Calculated properties

r2SCAN+SOC predicts that a (110) slab of TiW<sub>4</sub> (space group I4/m, #87) (d<sub>slab</sub> = 10.0 Å) has a work function φ of 4.11 eV. MEAM (force field) predicts that a (110) slab of MnFe<sub>3</sub>CoNi (space group P4mm, #99) (d<sub>slab</sub> = 5.2 Å) has a surface energy γ of 2.09 J/m². rev-vdW-DF2 gives a neutral N vacancy in Hf2Ti2C3N (space group R-3m) (32-atom cell) an electronic DOS in a window of about ±0.4 eV centered on the Fermi energy of 0.247 states/eV per atom. HSE06 gives the (010) surface of Pd5Se4 (space group P21/c) (9.2 Å film) a calculated bandgap of 0.00 eV. PBEsol gives a (010) slab of Y<sub>3</sub>Sc<sub>2</sub>InN<sub>6</sub> (space group Cmmm, #65) (d<sub>slab</sub> = 21.3 Å) an electron affinity of 3.12 eV. r2SCAN gives TaCoSi (space group Pnma) a cell length a of 6.180 Å, a length of lattice vector b of 3.629 Å and a unit cell dimension c of 6.974 Å. r2SCAN+rVV10 gives P substituting for Se (next to 3 Cu and 3 Hf) in Cu2HfSe3 (space group P-1) (1 in 12) a calculated maximum bandgap in the neighbourhood of the Fermi energy of 0.359 eV and a calculated E<sub>LUMO</sub> − E<sub>HOMO</sub> of 0.000 eV. BLYP predicts that Hf<sub>2</sub>VMo<sub>3</sub>Si<sub>3</sub> (space group Amm2, #38) has an electronic DOS in a window of about ±0.4 eV centered on the Fermi energy of 0.821 states/eV per atom. r2SCAN predicts that Y<sub>4</sub>Zn<sub>3</sub>Sn (space group R-3m, #166) has an electronic DOS in a window of about ±0.4 eV centered on the Fermi energy of 0.596 states/eV per atom. HSE06 predicts that a neutral Ga-on-Si antisite (site 2 of 2) in CuGaSi<sub>2</sub>O<sub>6</sub> (space group R3, #146) (40-atom simulation cell, with respect to the elemental phases) (remark: doubtful: it includes the strain energy of another functional's geometry) has a formation enthalpy of 2.86 eV. PBEsol predicts that a slab model of the (110) surface of Ba<sub>2</sub>AuP (with a thickness of about 8 Å, orientation given in the ordered crystal's own axes) has an ionization potential (IP) of 3.00 eV. r2SCAN+rVV10 gives Hf substituting for Bi in tetradymite-type Bi2Te2Se (space group R-3m) (1 in 14) (remark: doubtful: it includes the strain energy of another functional's geometry) a substitution energy E<sub>sub</sub> of -1.69 eV.